At the rev-vdW-DF2 level, CsNaK4I6 in C2/m shows a hole mass (harmonic mean over directions) of 1.070 m_e.
According to HSE06, Al3InS6 in R3 has a formation energy of -1.00 eV per atom.
According to PBEsol, GeSiC2 in R3m (+1% uniaxial strain along [0001], other dimensions held) has an energy relative to the unstrained cell of 1.593 meV/atom and a uniaxial stress, positive in tension of 4.470 GPa.
At the r2SCAN level, Al5B2P2Sb5 in R3m shows a density of 4.112 g/cm³, a mean distance to the nearest neighbour of 2.429 Å, a lattice constant a of 4.058 Å, a lattice constant c of 70.29 Å and a mean distance from the Sb site to its first shell of neighbours of 2.529 Å.